Calculated properties

freestanding HfO2 membrane with (111) faces and 3 cation layers, derived from the centrosymmetric Pbcn polymorph, bare slab, Miller indices for a 4.9 × 5.7 × 5.2 Å cell
functional: one-shot HSE06 on r2SCAN+rVV10 orbitals and geometries
remark: not checked against measurements
energy of the crystal that it was cut from relative to the bulk monoclinic (P21/c) phase: 65.4 meV per cation

freestanding (011)-oriented Hf0.5Zr0.5O2 thin film 8 cation layers thick, cut from the ferroelectric orthorhombic Pca2_1 phase, c as the polar axis, Hf layers alternating with Zr layers, each surface carrying 4 adsorbed H2O per 37 Å²
functional: one-shot HSE06 on r2SCAN+rVV10 orbitals and geometries
remark: not checked against measurements
energy of the crystal that it was cut from relative to the bulk monoclinic (P21/c) phase: 66.1 meV per cation